DFT results

Task: estimate the r2SCAN+rVV10 shifted to the HSE06 gap result for Hg2SbF5 in P1, no. 1.
Answer: refractive index at 589 nm in a direction 32° from the a axis 1.85, RI at 589 nm (vibration direction 45° from b) 1.89 and RI at 589 nm (vibration direction 48° from b) 2.71

Task: estimate the r2SCAN+rVV10 shifted to the HSE06 gap result for C8H12CuN4O6V2 in P21/c, no. 14.
Answer: refractive index n for 589 nm light polarised at 24° to the c axis 1.82, refractive index n along [010] at λ = 589 nm 1.86 and refractive index at 589 nm in a direction 54° from the a axis 1.99

Task: estimate the r2SCAN shifted to the HSE06 gap result for Ba3SrN2F2 in Cm, no. 8.
Answer: refractive index at 589 nm in a direction 15° from the a axis 2.37, refractive index n along [010] at λ = 589 nm 2.39 and refractive index n for 589 nm light polarised at 24° to the c axis 2.41

Q: What does r2SCAN+rVV10 shifted to the HSE06 gap give for HoErNCl3 in C2/m?
A: The refractive index at 589 nm in a direction 25° from the a axis is 2.01, the refractive index n along [010] at λ = 589 nm is 2.05 and the refractive index n for 589 nm light polarised at 55° to the c axis is 2.07.

Task: estimate the r2SCAN shifted to the HSE06 gap result for HoScO3 (holmium scandium oxide) in Pnma, no. 62.
Answer: RI at 589 nm (along a) 2.04, refractive index n along [010] at λ = 589 nm 1.99 and c-axis refractive index at 589 nm 2.04

Task: estimate the r2SCAN+rVV10 shifted to the HSE06 gap result for CdZn4Te4S in Imm2, no. 44.
Answer: RI at 589 nm (along a) 2.98, refractive index n along [010] at λ = 589 nm 2.93 and c-axis refractive index at 589 nm 2.98

Task: estimate the r2SCAN+rVV10 shifted to the HSE06 gap result for C37H28O4 in I-4, no. 82.
Answer: n⊥c (λ = 589 nm) 1.89 and c-axis refractive index at 589 nm 1.77

Q: What does r2SCAN+rVV10 shifted to the HSE06 gap give for KLiTlCl3 in P21/m, no. 11?
A: The refractive index at 589 nm in a direction 26° from the a axis is 1.74, the refractive index n along [010] at λ = 589 nm is 1.75 and the refractive index n for 589 nm light polarised at 28° to the c axis is 1.78.